Simulation summary

tetragonal SnZnO2 (P4mm, #99) by PBE+D3 (remark: doubtful) -> hole effective mass mh* harmonically averaged over directions 1.825 m_0
tetragonal Li4AsH (I41/a, #88), ε = -2.25% along [001], all other strain components zero by revPBE -> hole effective mass mh* harmonically averaged over directions 0.977 m_0, strain energy per atom 0.235 meV per atom, stress along the uniaxial loading direction (positive for tension) -1.600 GPa
orthorhombic ordered Hf0.5Zr0.5O2 (Cmmm, #65), (001) plane strained biaxially by +1.5%, remaining dimensions unchanged by PBEsol (remark: doubtful) -> hole effective mass mh* harmonically averaged over directions 2.149 m_0
rhombohedral TlInS2 (R-3m, #166) by GLLB-SC -> hole effective mass mh* harmonically averaged over directions 0.339 m_0
orthorhombic Pb8S2Se3Te3 (Pmm2, #25), uniaxially strained by -1% along [001] by PBE (remark: doubtful) -> hole effective mass mh* harmonically averaged over directions 0.425 m_0
hexagonal SnC (P63mc, #186), uniaxially strained by +1.5% along [1-100] by WC -> hole effective mass mh* harmonically averaged over directions 0.189 m_0, strain energy per atom 2.492 meV per atom, stress along the uniaxial loading direction (positive for tension) 3.239 GPa
rhombohedral CdGa2O4 (R3m, #160), +3% [1-100]/[0001] shear strain by PBEsol (remark: doubtful) -> hole effective mass mh* harmonically averaged over directions 2.148 m_0
orthorhombic Pb2TiSnO6 (Pmm2, #25), ε_biax = +1.5% in the (010) plane by TPSS -> hole effective mass mh* harmonically averaged over directions 0.597 m_0
rhombohedral TiSi4C5 (R3m, #160), ε_biax = +1% in the (0001) plane by mBJ -> hole effective mass mh* harmonically averaged over directions 0.803 m_0
Zn5S2Se2Te (I-4m2) by LDA (remark: doubtful) -> hole effective mass mh* harmonically averaged over directions 0.264 m_0
trigonal ordered Ge0.25Si0.75O2 (P3, #143) by LDA -> hole effective mass mh* harmonically averaged over directions 1.787 m_0
LuScO3 (P3m1) by PBEsol -> hole effective mass mh* harmonically averaged over directions 0.843 m_0
monoclinic Cd4HfSnO8 (P2/m, #10), P = 5 GPa by TPSS (remark: doubtful) -> hole effective mass mh* harmonically averaged over directions 2.064 m_0
double perovskite LiSr2ReO6 (Fm-3m, #225), uniaxially strained by +1% along [111] by r2SCAN+SOC (remark: doubtful) -> hole effective mass mh* harmonically averaged over directions 1.679 m_0
Sn2Ge2P2IBr, two-dimensional structure, +1.5% equibiaxial in-plane strain by PBE (remark: doubtful) -> hole effective mass mh* harmonically averaged over directions 1.099 m_0
tetragonal ordered Sc0.5In0.5N (I41/amd, #141) by PBEsol -> hole effective mass mh* harmonically averaged over directions 0.545 m_0
orthorhombic Pb4Ti2Sb2O13 (Imm2, #44), ε_biax = +0.75% in the (100) plane by PBE (remark: doubtful) -> hole effective mass mh* harmonically averaged over directions 0.948 m_0
tetragonal CsSi (I41/acd, #142), ε_biax = +0.75% in the (100) plane by PBEsol -> hole effective mass mh* harmonically averaged over directions 1.193 m_0, strain energy per atom 0.317 meV per atom, mean in-plane stress σ∥ (positive = tensile) 0.206 GPa
monoclinic NaOH, ε_biax = +1% in the (001) plane by PBE+D4 (remark: doubtful) -> hole effective mass mh* harmonically averaged over directions 1.362 m_0
monoclinic SnGeSi2O8 (C2, #5), ε_biax = -2.4% in the (100) plane by PBE (remark: doubtful) -> hole effective mass mh* harmonically averaged over directions 3.362 m_0
MoSTe, two-dimensional structure, uniaxially strained by +1% along a shortest lattice vector by PBEsol -> hole effective mass mh* harmonically averaged over directions 4.149 m_0, strain energy per atom 1.045 meV per atom, in-plane uniaxial stress (+ tensile, − compressive) 1.021 N/m
brookite TiO2 (Pbca) by GFN1-xTB (tight binding) -> hole effective mass mh* harmonically averaged over directions 2.793 m_0 [observed: TiO2 (anatase, I41/amd): hole mass 0.8 m_e (298 K)]
tetragonal SrCaTi2O6 (I-42m, #121), ε_biax = -1.5% in the (001) plane by PBEsol (remark: doubtful) -> hole effective mass mh* harmonically averaged over directions 1.039 m_0
Mo2S3Te (Imm2) by r2SCAN+rVV10 -> hole effective mass mh* harmonically averaged over directions 2.447 m_0
monoclinic Y2GeSiO7 (Cm, #8) by WC -> hole effective mass mh* harmonically averaged over directions 2.748 m_0
orthorhombic ordered Sc0.75In0.25N (Cmmm, #65), uniaxially strained by +2% along [001] by LDA -> hole effective mass mh* harmonically averaged over directions 0.399 m_0
tetragonal ordered Sc0.8In0.2N (I4/mmm, #139), ε_biax = +1.5% in the (001) plane by PBEsol (remark: doubtful: the gap is so narrow that the bands may be inverted) -> hole effective mass mh* harmonically averaged over directions 0.361 m_0
trigonal ordered MgS0.875Se0.125 (P3m1, #156), uniaxially strained by -0.5% along [0001] by PBE -> hole effective mass mh* harmonically averaged over directions 0.695 m_0
InGa5P3As3 (Pm) by PBEsol -> hole effective mass mh* harmonically averaged over directions 0.124 m_0
HfZrS4, sheet by PBEsol -> hole effective mass mh* harmonically averaged over directions 0.241 m_0
orthorhombic H2SeO4 (P212121, #19), ε = +1% along [010], all other strain components zero by rev-vdW-DF2 (remark: doubtful) -> hole effective mass mh* harmonically averaged over directions 4.890 m_0
monoclinic Na2Cu2TeO6 (C2/m, #12), uniaxially strained by +1.5% along [001] by PBEsol (remark: doubtful) -> hole effective mass mh* harmonically averaged over directions 5.101 m_0